1. CaRuAs2 (P4/nmm): DFT (r2SCAN) minimum ruthenium–arsenic bond distance d_min 2.43 angstrom, minimum As–As interatomic distance 2.84 angstrom, minimum calcium–arsenic bond distance d_min 3.06 angstrom
2. Y2Ni4ZnSi3 (P-4m2): DFT (r2SCAN) minimum nickel–silicon bond distance d_min 2.27 angstrom, minimum nickel–zinc bond distance d_min 2.36 angstrom, minimum yttrium–nickel bond distance d_min 3.02 angstrom
3. La6RhSe3S2 (C2/m): r2SCAN+rVV10 minimum lanthanum–rhodium bond distance d_min 2.88 angstrom, minimum lanthanum–sulfur bond distance d_min 2.93 angstrom, minimum lanthanum–selenium bond distance d_min 3.04 angstrom
4. Sr2CaRuO6 (P21/c): DFT (r2SCAN) minimum ruthenium–oxygen bond distance d_min 1.91 angstrom, minimum calcium–oxygen bond distance d_min 2.26 angstrom, minimum strontium–oxygen bond distance d_min 2.52 angstrom
5. LaFe2AmO6 (Pmn21): r2SCAN+U minimum iron–oxygen bond distance d_min 2.00 angstrom, minimum americium–oxygen bond distance d_min 2.34 angstrom, minimum lanthanum–oxygen bond distance d_min 2.42 angstrom
6. C20H16N2O8 (P-1): r2SCAN+rVV10 minimum hydrogen–oxygen bond distance d_min 1.01 angstrom, minimum carbon–hydrogen bond distance d_min 1.08 angstrom, minimum carbon–oxygen bond distance d_min 1.22 angstrom, minimum carbon–nitrogen bond distance d_min 1.34 angstrom
7. Hf4CuAu (P4/mmm): DFT (r2SCAN) minimum hafnium–copper bond distance d_min 2.84 angstrom, minimum hafnium–gold bond distance d_min 2.96 angstrom
8. Sc4AgGa3 (P4/mmm): DFT (r2SCAN) minimum scandium–gallium bond distance d_min 2.90 angstrom, minimum scandium–silver bond distance d_min 2.93 angstrom
9. Mg8Pd2Ag (Cm): DFT (r2SCAN) minimum magnesium–palladium bond distance d_min 2.67 angstrom, minimum magnesium–silver bond distance d_min 2.77 angstrom
10. Cu2CoBr4 (I-42m): r2SCAN+U+rVV10 minimum cobalt–bromine bond distance d_min 2.42 angstrom, minimum copper–bromine bond distance d_min 2.43 angstrom
11. Zr3SbN (Cmcm): DFT (r2SCAN) minimum zirconium–nitrogen bond distance d_min 2.27 angstrom, minimum zirconium–antimony bond distance d_min 2.92 angstrom
12. Sr2MgAg16 (R3m): DFT (r2SCAN) minimum magnesium–silver bond distance d_min 2.73 angstrom, minimum Ag–Ag interatomic distance 2.78 angstrom, minimum strontium–silver bond distance d_min 3.40 angstrom
13. RbTl2YI6 (R3): r2SCAN+rVV10 minimum yttrium–iodine bond distance d_min 3.02 angstrom, minimum thallium–iodine bond distance d_min 3.42 angstrom, minimum rubidium–iodine bond distance d_min 3.52 angstrom
14. TaV2Ga2 (P4/mbm): DFT (r2SCAN) minimum Ga–Ga interatomic distance 2.42 angstrom, minimum vanadium–gallium bond distance d_min 2.50 angstrom, minimum tantalum–gallium bond distance d_min 2.68 angstrom
15. Ta5W4 (I4/mmm): DFT (r2SCAN) minimum W–W interatomic distance 2.75 angstrom, minimum tantalum–tungsten bond distance d_min 2.77 angstrom
16. Nb4CoRu5 (C2/m): DFT (r2SCAN) minimum niobium–ruthenium bond distance d_min 2.57 angstrom, minimum niobium–cobalt bond distance d_min 2.64 angstrom, minimum cobalt–ruthenium bond distance d_min 2.66 angstrom
17. Zr3Rh2AuZn3 (P-62m): DFT (r2SCAN) minimum gold–zinc bond distance d_min 2.61 angstrom, minimum rhodium–zinc bond distance d_min 2.67 angstrom, minimum zirconium–rhodium bond distance d_min 2.78 angstrom
18. In5Bi6 (Immm): r2SCAN+rVV10 minimum Bi–Bi interatomic distance 3.06 angstrom, minimum In–In interatomic distance 3.17 angstrom, minimum indium–bismuth bond distance d_min 3.21 angstrom
19. CrFeNi6 (P4/mmm): DFT (r2SCAN) minimum Ni–Ni interatomic distance 2.47 angstrom, minimum iron–nickel bond distance d_min 2.48 angstrom, minimum chromium–nickel bond distance d_min 2.50 angstrom
20. CaMg2Zn2Ga2 (R-3m): DFT (r2SCAN) minimum zinc–gallium bond distance d_min 2.51 angstrom, minimum magnesium–gallium bond distance d_min 2.85 angstrom, minimum calcium–zinc bond distance d_min 3.27 angstrom
21. Ag2Ni2SbO6 (C2/m): r2SCAN+U minimum antimony–oxygen bond distance d_min 1.97 angstrom, minimum nickel–oxygen bond distance d_min 2.00 angstrom, minimum silver–oxygen bond distance d_min 2.06 angstrom
22. NaOH (Pbcm): DFT (r2SCAN) minimum oxygen–hydrogen bond distance d_min 0.97 angstrom, minimum sodium–oxygen bond distance d_min 2.34 angstrom
23. PtAu8 (I4/mmm): DFT (r2SCAN) minimum Au–Au interatomic distance 2.85 angstrom, minimum platinum–gold bond distance d_min 2.86 angstrom
24. Sc6Ru5Sb (Immm): DFT (r2SCAN) minimum scandium–ruthenium bond distance d_min 2.72 angstrom, minimum scandium–antimony bond distance d_min 2.92 angstrom